Calculated properties

compound	system	functional	remark	result
otherwise H-covered Si(110)	reaction GeH4(g) → GeH3* + H* (dissociative adsorption) at two top atoms that face each other across a trough (bare Si and bare Si), 1.25 nm² cell	rev-vdW-DF2//r2SCAN+rVV10	not checked against measurements	pre-reaction adsorption energy, negative when bound -0.28 eV; overall reaction energy, from the separated reactants to the product -2.47 eV
F-covered amorphous SiO2 (4.1 F atoms/nm²)	ligand transfer F* + Ga(CH3)3 → CH3* + GaF(CH3)2, which hands CH3 to a top Si atom (originally bonded to 3 O and 1 F), 1.45 nm² cell	ωB97M-V//r2SCAN+rVV10	not checked against measurements; one patch of a glass that a learned potential made; the surface is metastable, as it has a lower form	binding energy of the reactant on the surface before reaction (negative if bound) -0.63 eV; ΔE_rxn (separated reactants → separated products) 0.07 eV; energy of the adsorbed products relative to the separated reactants, before desorption -0.53 eV; reaction energy of the product desorption step 0.59 eV
β-Si3N4(10-10) with a mixed termination of 4.5 NH2 nm⁻² and 4.5 NH nm⁻²	etch step (*N)3Si(NH2) + HF(g) → (*N)2SiF(NH2) + *NH (HF breaking the Si-N back bond), 1.32 nm² cell	r2SCAN+rVV10	not checked against measurements	initial-state adsorption energy Ead (negative for binding) -0.88 eV; energy of the product state with respect to the non-interacting reactants -0.60 eV; ΔEr for the best of the sites examined (separated reactants to product) -0.85 eV
pristine amorphous Al2O3	etch step CH3Cl(g) → CH3 (on 1 O) + Cl (on 1 Al), with the surface's O-Al and O-Al formed, and O-Al parted (CH3Cl breaking its C-Cl bond), 1.11 nm² cell	rev-vdW-DF2//r2SCAN+rVV10	not checked against measurements; one patch of a glass that a learned potential made	initial-state adsorption energy Ead (negative for binding) -0.77 eV; energy of the product state with respect to the non-interacting reactants -1.54 eV